DFT results

| crystal | symmetry | system | functional | remark | result |
|---|---|---|---|---|---|
| cubic CaSiO3 perovskite | Pm-3m | B_{Si} defect, 1 out of 8 | r2SCAN | doubtful: the cell's symmetry or starting geometry may have kept it from a lower structure | a 3.559 Å; mean dopant–neighbour distance over the 6 closest atoms 1.763 Å; volumetric strain based on volume per atom -1.037 % |
| trigonal Ga3Al19In2Sb24 | P3 | distant dopant pair | r2SCAN | - | pair interaction energy (negative = attractive) -0.003 eV |
| rhombohedral Ba2BiI | R-3m | - | r2SCAN+D4+SOC | - | electron band mass 0.39 m_e |
| rhombohedral Ta5Mo2(0001) surface | R-3m | slab thickness = 6.5 Å | HISS | doubtful: it includes the strain energy of another functional's geometry | surface energy γ 4.0 J/m² |
| triclinic Hf3Zr3CN3 | P1 | - | r2SCAN | - | a 3.276 Å; b-axis lattice constant 5.590 Å; unit-cell parameter c 8.119 Å |
| tetragonal SnGeSi2O8 | P-4 | neutral Sn_{Si} defect, 24-atom supercell, referenced to the pure elements | r2SCAN | - | formation energy 5.0 eV |
| rhombohedral In2Ga2P3As | R3m | neutral H_{i} defect, 48-atom simulation cell | r2SCAN | doubtful | net spin magnetisation per cell 0.495 μB; maximum site-projected spin moment 0.030 μB |
| ZrTi2TaN4 | P2/m | V substituting for Ta, 1 in 4 | HSE06 | doubtful | net spin magnetisation per cell 1.867 μB |
| MnTiF6 | Fm-3m | - | BEEF-vdW | - | maximum site-projected spin moment 4.586 μB |
| rhombohedral FrRuF6 | R-3m | - | r2SCAN+SOC | - | magnetization M 0.4 μ_B/atom |
| monoclinic Pd8Au2Te(110) surface | C2/m | slab thickness = 7.8 Å | OFR2 | doubtful: it includes the strain energy of another functional's geometry | surface energy γ 1.5 J/m² |
| tetragonal Na3CrO4(100) surface | I-42m | slab thickness = 5.0 Å | HSE06 | - | VBM depth below vacuum 4.1 eV |
| trigonal Sn2Si9C | P3m1 | - | PBEsol | - | N(E) within ~0.4 eV of E_F 0.172 states/eV per atom |
| monoclinic Ir2NiRu5Cu4 | Cm | - | MACE-MPA-0 (machine-learned potential) | - | formation energy per atom 0.1 eV/atom |
| hexagonal Ca3As2P | P-62m | La_{Ca} defect (site 2 of 2), 1 out of 18 | PET-OMAD-S (machine-learned potential) | - | substitution energy E_sub -0.6 eV |
| monoclinic GaAlP2(001) surface | P21/m | slab thickness = 12.9 Å | LDA | - | VBM depth below vacuum 5.2 eV |
| Cs2SrSn2Se4 | C2/m | neutral Se vacancy (3-fold site), 27-atom cell | HSE06 | - | average outward breathing displacement of the defect's nearest neighbours -0.059 Å; largest host-atom relaxation distance 0.156 Å |
| hexagonal NbAuAl(11-20) surface | P-6m2 | slab thickness = 8.7 Å | PBEsol | doubtful: the smearing may have much effect on the result | WF 4.7 eV |
| MnAsSe4 | - | Ti_{Mn} defect in a sheet, 16.7% Ti substitution | PBEsol | - | WF 5.3 eV |
| Ti2Se3 | R-3c | (10-11) surface, 5.2 Å film | HSE06 | - | VBM depth below vacuum 5.1 eV |
| tetragonal Hf2PdCu2(100) surface | P4/mbm | slab thickness = 3.4 Å | HSE06 | doubtful: it includes the strain energy of another functional's geometry | surface energy γ 1.8 J/m² |
| Zr2N | P-3m1 | (10-10) surface, 8.5 Å film | HSE06 | - | WF 3.1 eV |
| orthorhombic CaFeOSe | Pnma | neutral Fe_{i} defect, 32-atom simulation cell | PBEsol | - | net spin magnetisation per cell 2 μB; maximum site-projected spin moment 2.902 μB |
| triclinic MgPb2SnSe4 | P-1 | Br_{Se} defect (next to 1 Mg, 3 Pb and 2 Sn), 1 out of 16 | LDA | doubtful: it includes the strain energy of another functional's geometry | substitution energy E_sub 0.0 eV |